Simulation summary

## Rb₂HfO₂(OH)₂ [C2/m, no. 12]
DFT (r2SCAN) results
Hf quadrupolar coupling constant C_Q (absolute value): 2013 MHz
frequency of the uppermost Hf NQR line: 411 MHz
electric field gradient V_zz at H: 4.31 ×10²¹ V/m²
asymmetry parameter of the electric field gradient at H: 0.06
H quadrupolar coupling constant C_Q (absolute value): 0.298 MHz
frequency of the uppermost H NQR line: 0.228 MHz

## HfTiRh [P4/mmm, no. 123]
DFT (r2SCAN) results
Ti quadrupolar coupling constant C_Q (absolute value): 8.09 MHz
frequency of the uppermost Ti NQR line: 1.73 MHz

## CoNiPd₂ [P4/mmm, no. 123]
DFT (r2SCAN) results
Ni quadrupolar coupling constant C_Q (absolute value): 11.4 MHz
frequency of the uppermost Ni NQR line: 5.72 MHz
electric field gradient V_zz at Pd: 3.28 ×10²¹ V/m²
asymmetry parameter of the electric field gradient at Pd: 0.24
Pd quadrupolar coupling constant C_Q (absolute value): 52.4 MHz
frequency of the uppermost Pd NQR line: 15.5 MHz

## TiNi₂Ir [P4/mmm, no. 123]
DFT (r2SCAN) results
Ni quadrupolar coupling constant C_Q (absolute value): 7.84 MHz
frequency of the uppermost Ni NQR line: 4.44 MHz

## BaPd₄In₆ [I-42m, no. 121]
DFT (r2SCAN) results
Pd quadrupolar coupling constant C_Q (absolute value): 71.4 MHz
frequency of the uppermost Pd NQR line: 20.7 MHz

## BaRuZn₂Ge [P4/mmm, no. 123]
DFT (r2SCAN) results
Ru quadrupolar coupling constant C_Q (absolute value): 12.9 MHz
frequency of the uppermost Ru NQR line: 3.86 MHz
electric field gradient V_zz at Zn: -13.5 ×10²¹ V/m²
asymmetry parameter of the electric field gradient at Zn: 0.28
Zn quadrupolar coupling constant C_Q (absolute value): 39.7 MHz
frequency of the uppermost Zn NQR line: 11.7 MHz

## Zr₄CuGe [P4/mcc, no. 124]
DFT (r2SCAN) results
Cu quadrupolar coupling constant C_Q (absolute value): 17.1 MHz
frequency of the uppermost Cu NQR line: 8.56 MHz
electric field gradient V_zz at Ge: 13.7 ×10²¹ V/m²
asymmetry parameter of the electric field gradient at Ge: 0.00
Ge quadrupolar coupling constant C_Q (absolute value): 64.7 MHz
frequency of the uppermost Ge NQR line: 10.8 MHz

## GdTiGe [I4/mmm]
DFT (r2SCAN) results
Ti quadrupolar coupling constant C_Q (absolute value): 4.02 MHz
frequency of the uppermost Ti NQR line: 0.855 MHz
electric field gradient V_zz at Ge: 0.41 ×10²¹ V/m²
asymmetry parameter of the electric field gradient at Ge: 0.00
Ge quadrupolar coupling constant C_Q (absolute value): 1.94 MHz
frequency of the uppermost Ge NQR line: 0.324 MHz

## Ca₄Ta₆O₁₉ [I23, no. 197]
DFT (r2SCAN) results
Ta quadrupolar coupling constant C_Q (absolute value): 1575 MHz
frequency of the uppermost Ta NQR line: 308 MHz

## K₂ZrV₂O₈ [P-3, no. 147]
DFT (r2SCAN) results
Zr quadrupolar coupling constant C_Q (absolute value): 3.11 MHz
frequency of the uppermost Zr NQR line: 0.934 MHz
electric field gradient V_zz at V: 0.078 ×10²¹ V/m²
asymmetry parameter of the electric field gradient at V: 0.00
V quadrupolar coupling constant C_Q (absolute value): 0.098 MHz
frequency of the uppermost V NQR line: 0.021 MHz

## C₄H₁₂AlLi [P2₁/c, no. 14]
r²SCAN+rVV10 results
Al quadrupolar coupling constant C_Q (absolute value): 2.97 MHz
frequency of the uppermost Al NQR line: 0.861 MHz

## Sc₂CoSn₂ [Ibam, no. 72]
DFT (r2SCAN) results
Co quadrupolar coupling constant C_Q (absolute value): 26.0 MHz
frequency of the uppermost Co NQR line: 5.55 MHz
electric field gradient V_zz at Sn: -12.5 ×10²¹ V/m²
asymmetry parameter of the electric field gradient at Sn: 0.58

## CuAlGeSe₄ [I-4, no. 82]
DFT (r2SCAN) results
Al quadrupolar coupling constant C_Q (absolute value): 0.442 MHz
frequency of the uppermost Al NQR line: 0.132 MHz
electric field gradient V_zz at Ge: -0.31 ×10²¹ V/m²
asymmetry parameter of the electric field gradient at Ge: 0.00
Ge quadrupolar coupling constant C_Q (absolute value): 1.47 MHz
frequency of the uppermost Ge NQR line: 0.244 MHz

## Sr₂MgZn₄Ge₃ [P-4m2, no. 115]
DFT (r2SCAN) results
Mg quadrupolar coupling constant C_Q (absolute value): 8.87 MHz
frequency of the uppermost Mg NQR line: 2.66 MHz

## Gd₃OsAl₃Ge₂ [P-62m, no. 189]
DFT (r2SCAN) results
Al quadrupolar coupling constant C_Q (absolute value): 13.1 MHz
frequency of the uppermost Al NQR line: 3.85 MHz
electric field gradient V_zz at Ge: -8.85 ×10²¹ V/m²
asymmetry parameter of the electric field gradient at Ge: 0.00
Ge quadrupolar coupling constant C_Q (absolute value): 41.9 MHz
frequency of the uppermost Ge NQR line: 6.99 MHz

## C₁₆H₂₂N₄NiO₁₀S₂ [P-1, no. 2]
r²SCAN+rVV10 results
S quadrupolar coupling constant C_Q (absolute value): 1.87 MHz
frequency of the uppermost S NQR line: 1.08 MHz

## Rb2TcBrCl5 [I4mm]
r²SCAN+rVV10 results
Tc quadrupolar coupling constant C_Q (absolute value): 3.75 MHz
frequency of the uppermost Tc NQR line: 0.626 MHz
electric field gradient V_zz at Br: 31.5 ×10²¹ V/m²
asymmetry parameter of the electric field gradient at Br: 0.00
Br quadrupolar coupling constant C_Q (absolute value): 235 MHz
frequency of the uppermost Br NQR line: 118 MHz

## ScTa₆Cl₁₈ [R-3, no. 148]
DFT (r2SCAN) results
Ta quadrupolar coupling constant C_Q (absolute value): 1029 MHz
frequency of the uppermost Ta NQR line: 220 MHz

## ZrRhIn [P-62m, no. 189]
DFT (r2SCAN) results
In quadrupolar coupling constant C_Q (absolute value): 155 MHz
frequency of the uppermost In NQR line: 25.7 MHz

## CsAcMnS₄ [P2₁/m, no. 11]
r²SCAN+rVV10 results
Mn quadrupolar coupling constant C_Q (absolute value): 35.0 MHz
frequency of the uppermost Mn NQR line: 9.37 MHz
electric field gradient V_zz at Ac: 14.6 ×10²¹ V/m²
asymmetry parameter of the electric field gradient at Ac: 0.87

## C₁₀H₈CoN₂S₂ [C2/c, no. 15]
r²SCAN+rVV10 results
Co quadrupolar coupling constant C_Q (absolute value): 40.3 MHz
frequency of the uppermost Co NQR line: 8.15 MHz
electric field gradient V_zz at S: 18.0 ×10²¹ V/m²
asymmetry parameter of the electric field gradient at S: 0.22
S quadrupolar coupling constant C_Q (absolute value): 30.2 MHz
frequency of the uppermost S NQR line: 15.2 MHz

## LuRuGa₂ [P2₁/m, no. 11]
DFT (r2SCAN) results
Ru quadrupolar coupling constant C_Q (absolute value): 51.6 MHz
frequency of the uppermost Ru NQR line: 15.3 MHz
electric field gradient V_zz at Ga: 6.81 ×10²¹ V/m²
asymmetry parameter of the electric field gradient at Ga: 0.93
Ga quadrupolar coupling constant C_Q (absolute value): 28.2 MHz
frequency of the uppermost Ga NQR line: 16.0 MHz

## La₂NiRh₃Si₄ [P-4m2, no. 115]
DFT (r2SCAN) results
Ni quadrupolar coupling constant C_Q (absolute value): 9.13 MHz
frequency of the uppermost Ni NQR line: 4.56 MHz

## CaEuTe2 [R-3m]
r²SCAN+rVV10 results
Eu quadrupolar coupling constant C_Q (absolute value): 8.56 MHz
frequency of the uppermost Eu NQR line: 2.57 MHz
electric field gradient V_zz at Te: -0.20 ×10²¹ V/m²
asymmetry parameter of the electric field gradient at Te: 0.00